Simulation summary

Formula, Space group, System, Theory, Mean electron mass [electron masses], observed
IGZO (InGaZnO4), R3m, "(11-20)-plane biaxial strain: +3%, cell clamped out of plane", GAM, 0.16, unstrained InGaZnO4 (amorphous): electron mass = 0.34 m_e
KBaHgBi, F-43m, -, TM, 0.18, -
C4H6O2, Fdd2, -, PBEsol+D3(BJ), 1.61, -
Ba2AgSbO6, I4/m, -, r²SCAN, 2.30, -